Calculated properties

Q: What does LAK on r2SCAN geometries give for β-Ga2O3 (C2/m) with W on 1.67% of the Ga sites (6.3×10²⁰ cm⁻³) (periodic array of neutral dopants, site beside 6 O, at the undoped r2SCAN lattice, site symmetry m, no spin-orbit coupling) (remark: not checked against measurements; dopant states pin the Fermi level, so the carrier count is an estimate)?
A: The ratio of doped to pristine conduction band velocity where EF would lie with one electron per dopant, corrected for the array's zone folding is 0.99, the spectral weight of the unfolded conduction band at the hypothetical EF for n = N_dopant is 98 %, the proportion of conduction-band wavefunction weight on W sites at EF assuming one electron per dopant is 1.0 % and the site-projected conduction-band weight (replaced atom, before doping, at the level reached with one electron per dopant) is 0.9 %.

Task: estimate the PBE0-D3(BJ)//ωB97X-D3(BJ) result for the dissociative attachment process e + CoI(CO)2 → I⁻ + Co(CO)2 in the gas phase (remark: not checked against measurements; the double hybrid and the other functionals disagree).
Answer: thermodynamic threshold energy at 0 K -0.15 eV

Task: estimate the r2SCAN+rVV10 result for the band of the bend of OH bonded to two Hf (the 2nd highest in wavenumber of 5 such; 2 modes per cell) on amorphous HfO2 surface with 6.7 OH groups per nm² (1.2 nm² cell) (remark: such values missed their lab check in r2SCAN+rVV10; one small patch, and a learned potential made the glass).
Answer: intensity-weighted average harmonic wavenumber 935 cm-1 and harmonic frequency of the deuterated isotopologue (D replacing H) 690 cm-1

Task: estimate the LAK ΔSCF on r2SCAN geometries result for an In atom (neighbours O at 2.09, 2.09, 2.15, 2.17 and 2.23 Å; nearest metal Ga at 3.20 Å; 2.42 Å from the defect) at interstitial H (charge +1; as a hydroxyl; nearest metals In at 2.4 Å, In at 2.6 Å, Ga at 2.9 Å, In at 3.0 Å and Ga at 3.1 Å) in InGaZnO4 in the amorphous state (remark: not checked against measurements; a learned potential made the glass; without the cell's charged background, about 0.2 eV higher per unit of positive charge).
Answer: In 3d core-level binding energy shift relative to the In average in the defect-free film 0.54 eV

Task: estimate the HSE06 hybrid DFT result for Pb on Ga's site in wurtzite GaN (P63mc) (in its lowest form at each charge) (remark: not checked against measurements).
Answer: relaxation volume at charge +1, Fermi level at the top of the valence band 10.0 Å^3, relaxation volume for q = +1, EF at the CBM 16.1 Å^3, ∂E^f/∂ε_biax, (001) plane, tensile ε > 0, q = +1, EF = VBM -215 meV/% and formation energy change per unit tensile strain under [100] uniaxial stress, q = +1, EF at the valence band maximum -73 meV/%

Q: What does ωB97M-V/C-PCM//B3LYP-D4 give for aqueous Si-N scission with F⁻ as the etching species (Si(CH3)(OH)2-NHSiH3 cluster for SiCN) (3 further explicit waters, etchant at 1 mol/L, associative path) (remark: this method missed its lab check; ωB97M-V's Si-N barriers are far below those from measured etch rates)?
A: The maximum Gibbs energy rise from the reactants or any minimum to a later transition state at 25 °C is 75.6 kJ/mol and the log10(k_Eyring/s⁻¹) per bond at 25 °C with 1 mol/L etchant is -0.5.

Task: estimate the B2GP-PLYP-D3(BJ)//ωB97X-D3(BJ) result for e + GeH3Br → Br + GeH3+ + 2e (dissociative ionization, gas phase) (remark: not checked against measurements).
Answer: thermodynamic threshold energy at 0 K 11.40 eV

Task: estimate the PBE0-D3(BJ) result for gaseous Si(NCO)(OMe)3.
Answer: dipole moment of the molecule, μ 0.87 D, E_HOMO -8.44 eV, theoretical energy difference between the LUMO and the HOMO 8.16 eV, ZPE correction to the electronic energy 376.3 kJ/mol, absolute entropy at 298 K (standard state) 498 J/(mol K) and strongest infrared absorption peak, harmonic wavenumber 2415 cm-1

Task: estimate the r2SCAN meta-GGA result for one fluorine atom introduced into the amorphous WSi2 structure (in one cell, at the most stable site, with nearby atoms Si 1.73, Si 2.36, Si 2.45 Å away) (remark: a learned potential made the glass).
Answer: lowest of the three local vibrational mode (LVM) frequencies of F in the frozen host 244 cm-1, second-highest of the three vibrational frequencies of F in the frozen host 286 cm-1 and wavenumber of the highest of three localised fluorine modes in a rigid host 455 cm-1

Q: What does r2SCAN-D4//ωB97X-D3(BJ) give for C2H3⁻ formation by dissociative electron capture in gaseous GeH3(vinyl) with loss of neutral GeH3 (remark: not checked against measurements)?
A: The thermodynamic threshold energy at 0 K is 2.91 eV.

Q: What does HSE06 on r2SCAN+rVV10 geometries give for a 4-layer stack of MoS2 in AbA BaB AcA CaC stacking (sites lettered from the bottom, anions in capitals) (remark: not checked against measurements)?
A: The VB edge position at Γ relative to E_vac on the upper side is -5.806 eV, the layer 1 contribution to the VBM (layers counted from the bottom) is 7 %, the layer 2 contribution to the VBM (layers counted from the bottom) is 34 %, the layer 3 contribution to the VBM (layers counted from the bottom) is 46 %, the layer 4 contribution to the VBM (layers counted from the bottom) is 13 % and the E_CBM at K w.r.t. the vacuum above the top surface is -4.266 eV.

Task: estimate the rev-vdW-DF2 result for the reaction Al(CH3CH(CH2)CH3)3Cl* → Al(CH3CH(CH2)CH3)2Cl* + CH3CH(CH2)CH3* on Al-terminated γ-TiAl(110) (remark: this method puts whole depositions too far uphill).
Answer: ΔEr (each adsorbed species calculated separately) -0.31 eV

Task: estimate the r2SCAN+rVV10//rev-vdW-DF2 result for SiH2I* → SiHI* + H* on the Si-terminated Mo3Si(110) surface (remark: the same calculation in rev-vdW-DF2 missed its lab check).
Answer: reaction barrier measured from the adsorbed reactant 0.15 eV

Task: estimate the GGA-PBEsol result for the Ir_5 cluster on α-cristobalite SiO2(101) (4.9 NH2/nm²) (unreacted with the surface) (remark: the same calculation in r2SCAN+rVV10 missed its lab check; may include a change of the surface itself; rests on an intact structure that is metastable against reacting with the surface; the surface is metastable, as it has a lower form).
Answer: energy of the heaped or upright form less the flat-lying form -0.24 eV

Task: estimate the r2SCAN meta-GGA result for an O atom (bonded to 1 In and 2 Zn at 1.91 to 2.16 Å) in amorphous In-Zn oxide (In:Zn = 1:1) (defect-free, quenched sample 4) (remark: such values missed their lab check; a learned potential made the glass).
Answer: electric quadrupole coupling constant C_Q of the O-17 nucleus 3.86 MHz and quadrupole asymmetry parameter η 0.58

Task: estimate the ωB97M-V/SMD//B3LYP-D4 result for the aqueous cleavage of the Si-C bond of Si(OH)3-C≡CH (a cluster model of a low-k film, as made or after a plasma) by acid hydrolysis with H3O⁺ (3 further explicit waters, etchant at 1 mol/L, associative path) (remark: this method missed its lab check; probably too high, as the hydronium must stay beside the bond).
Answer: electronic part (gas phase) of the Gibbs activation barrier at 25 °C 42.3 kJ/mol, ΔΔG‡_solv (continuum model, 25 °C) 41.3 kJ/mol, ZPE part of the Gibbs barrier (25 °C) 5.5 kJ/mol, ΔH‡_thermal (25 °C, excl. ZPE) -6.5 kJ/mol and entropic component of the activation free energy (−TΔS, 25 °C) 66.9 kJ/mol

Task: estimate the B2GP-PLYP-D3(BJ)//ωB97X-D3(BJ) result for the dissociative attachment process e + VH4 → H⁻ + VH3 in the gas phase (remark: not checked against measurements).
Answer: thermodynamic threshold energy at 0 K 1.11 eV

Q: What does r2SCAN+rVV10 give for a free-standing brookite TiO2 nanosheet with (001) faces and 6 cation layers (indexed on a 9.2 × 5.4 × 5.1 Å cell, with 1 × (O replaced by 2 F) on each face per 50 Å² cell) (remark: not checked against measurements; these methods wrongly put other TiO2 phases below rutile)?
A: The energy relative to the bulk rutile (P42/mnm) phase and free HF and H2O at 0 K is 163.6 meV per cation and the parent-crystal energy referenced to the bulk P42/mnm rutile phase is -15.8 meV per cation.

Q: What does CCSD(T)//ωB97X-D3(BJ) give for the gas-phase dissociative electron attachment e⁻ + GaMe2(iPr) → GaMe2⁻ + iPr (remark: not checked against measurements)?
A: The thermodynamic threshold energy at 0 K is 1.87 eV.

Task: estimate the r2SCAN+rVV10 result for wurtzite AlN with Mg on 8.33% of the cation sites and Ti on 8.33% of the cation sites (stress-free, one quasi-random Al40Mg4Ti4N48 cell).
Answer: effective CN of N 3.9 and average bond length lav of N 1.902 Å

Q: What does HSE06 on r2SCAN geometries give for a Ga atom (bonded to 6 O; 3.31 Å from the defect) at an O vacancy holding one H (charge -1; as H on metal; the missing O was bonded to 3 Ga; nearest metals Ga at 1.1 Å, Ga at 1.6 Å, Ga at 2.5 Å, Ga at 3.1 Å and Ga at 3.4 Å) in Ga2O3 in the amorphous state (remark: such values missed their lab check; a learned potential made the glass; metals trap two of the electrons, and in HSE06 such forms are almost never as stable as charge +1)?
A: The NQCC C_Q for Ga-71 is 8.8 MHz.

Task: estimate the LAK on r2SCAN geometries result for an H atom (of a hydroxyl; nearest O at 0.964 and 2.43 Å; its O has Zn at 1.98 Å (which has 5 O), Ga at 2.02 Å (5 O)) at interstitial H (charge -1; as a hydroxyl; nearest metals Zn at 2.5 Å, Ga at 2.5 Å, In at 2.6 Å, Zn at 2.6 Å and Zn at 2.9 Å) in amorphous In-Ga-Zn oxide (In:Ga:Zn = 1:3:6) (remark: such values missed their lab check, which had only other elements; a learned potential made the glass; metals trap two of the electrons, and in HSE06 such forms are almost never as stable as charge +1; includes a lasting rearrangement of the glass).
Answer: ²H quadrupole coupling constant C_Q 0.303 MHz and quadrupole asymmetry parameter η 0.07

Q: What does rev-vdW-DF2//r2SCAN+rVV10 give for the reaction [C2H3O2]* + HfCl4 → Cl* + [C2H3O2]HfCl3* at a full inhibitor layer of acetic acid (bound by AcOH → C2H3O2* + ½ H2; 5.6 per nm²) on bare TiN(100) slab (1.78 nm² cell) (remark: not checked against measurements; in the adsorbed product the ligand only bridges to the surface; other bonds change too)?
A: The adsorbed-product state energy with respect to the isolated reactants is -0.60 eV.

Q: What does RPBE on r2SCAN+rVV10 geometries give for In single atom + V_S(top) + V_S(bottom), nearest pair, in free-standing 1T-ZrS2 monolayer (remark: the same calculation in r2SCAN+rVV10 missed its lab check; the empty opening is metastable)?
A: The depth of the deepest binding site below the free-atom energy (positive if bound) is 1.70 eV, the ETS − E_free atom for penetration through the sheet is -0.19 eV, the lowest-energy-site energy with respect to an adatom on the pristine monolayer is 0.29 eV and the energy change from an adatom on the pristine sheet to the transition state for crossing the sheet is 1.81 eV.

Q: What does CCSD(T)//ωB97X-D3(BJ) give for the dissociative attachment of a free electron to WCl2Br2 (gas phase, products WCl2Br⁻ and Br) (remark: not checked against measurements)?
A: The thermodynamic threshold energy at 0 K is 1.21 eV.

Q: What does rev-vdW-DF2//r2SCAN+rVV10 give for the etch step *WBr3 + *Br → WBr4(g) (the W is an adatom, and takes Br from the terrace) on W(110) with its terrace covered by 3.5 Br per nm² (1.13 nm² cell) (remark: not checked against measurements; its electronic state is in doubt; the initial surface has a lower form; the open-shell product is less sure; the products lie above the transition state; the saddle covers only part of the step; the saddle may be that of another motion)?
A: The maximum energy climb along the path through desorption, from any state to a later one is 6.10 eV.

Task: estimate the r2SCAN+rVV10//rev-vdW-DF2 result for solid Zn(C8H17N2)2 (C8H17N2 has SMILES C=C([N-]N(C)C)C(C)(C)C) (molecular crystal, space group P-1, 2 formula units per primitive cell) (remark: the same calculation in rev-vdW-DF2 missed its lab check on differences between like compounds).
Answer: magnitude of the static lattice energy (vibrations neglected) 126.4 kJ/mol and latent heat of sublimation at 298 K, estimated by subtracting 2RT from the static energy 121.5 kJ/mol

Q: What does r2SCAN meta-GGA give for F trapped at a vacancy of Ni in Ni3Al (Pm-3m) (F next to 1 Al and 2 Ni) (remark: not checked against measurements; run without spin, though r2SCAN would give the crystal moments)?
A: The interstitial F–vacancy binding energy without zero-point correction (positive = attractive) is 2.43 eV and the ZPE-corrected binding energy of interstitial fluorine to the vacancy (positive for attraction) is 2.47 eV.

Q: What does GGA-PBEsol give for an α-In2Se3-type monolayer of Ga2S3 (at +4% biaxial strain, in a form with sixfold metals and the middle anion centred (AbCaB), on the polar form's lattice) (remark: not checked against measurements)?
A: The energy relative to the polar phase is 521.28 meV per 5-atom cell.

Q: What does harmonic transition-state theory on r2SCAN+rVV10//rev-vdW-DF2 give for the reaction step from RhF5* and AlH3F* to RhHF5* and AlH2F* on the Rh(111) facet (remark: the same calculation in rev-vdW-DF2 missed its lab check on barriers; a bond is so stretched that an adsorbate may be little more than its pieces; a much lower path may exist; only an estimate, as no saddle converged; the slab's lower magnetic state isn't used; further bonds break past the saddle)?
A: The log₁₀(k_−1/s⁻¹), reverse step, per site with θ = 1 for each reacting adsorbate, T = 300 °C is -0.5.

Task: estimate the ωB97X-D3(BJ) result for gaseous RuH2(PF3)3⁺ (doublet, rearranged, cation of: dihydridotris(trifluorophosphine)ruthenium).
Answer: zero point energy (ZPE) 1.364 eV

Task: estimate the PBE0-D3(BJ) result for gaseous SiF4(thf) (thf: tetrahydrofuran).
Answer: dipole moment of the molecule, μ 5.12 D, E_HOMO -8.65 eV, theoretical energy difference between the LUMO and the HOMO 8.25 eV, ZPE correction to the electronic energy 346.5 kJ/mol, absolute entropy at 298 K (standard state) 435 J/(mol K) and strongest infrared absorption peak, harmonic wavenumber 892 cm-1